First-principles data

Task: estimate the DFT (PBEsol) result for SrCoCu2O4 [P4/mmm].
Answer: density of states within about 0.2 eV of the Fermi level 0.714 states/eV per atom, spin polarisation near the Fermi level -77.44 % and largest spin moment on one atom 1.278 μB

Q: What does rev-vdW-DF2 give for Co3Fe2Ge [P-3m1]?
A: The density of states within about 0.2 eV of the Fermi level is 0.977 states/eV per atom, the spin polarisation near the Fermi level is -63.40 % and the largest spin moment on one atom is 2.761 μB.

Task: estimate the hybrid DFT (HSE06) result for ZnAlV6 [Amm2].
Answer: density of states within about 0.2 eV of the Fermi level 0.624 states/eV per atom

Task: estimate the r2SCAN+SOC result for ZnInAs2 [P2/m] (on the lattice of InAuAs2).
Answer: density of states within about 0.2 eV of the Fermi level 0.429 states/eV per atom and mean Fermi velocity 7.220 10⁵ m/s

Task: estimate the DFT (PBEsol) result for HfSc2O [P6_3/mmc].
Answer: density of states within about 0.2 eV of the Fermi level 0.777 states/eV per atom, shear modulus (Hill average) 68.26 GPa, Young's modulus (Hill average) 170.5 GPa, elastic constant C11 218.0 GPa, elastic constant C12 65.19 GPa and elastic constant C13 56.54 GPa

Q: What does DFT (r2SCAN) give for Co2AlSi2 [P-3m1]?
A: The density of states within about 0.2 eV of the Fermi level is 0.286 states/eV per atom.

Q: What does LDA (VWN) give for AuCaB [P-6m2] (on the lattice of CaIrB)?
A: The density of states within about 0.2 eV of the Fermi level is 0.591 states/eV per atom.

Q: What does r2SCAN-L give for TaTiC2 [P4/mmm]?
A: The density of states within about 0.2 eV of the Fermi level is 0.301 states/eV per atom and the mean Fermi velocity is 6.812 10⁵ m/s.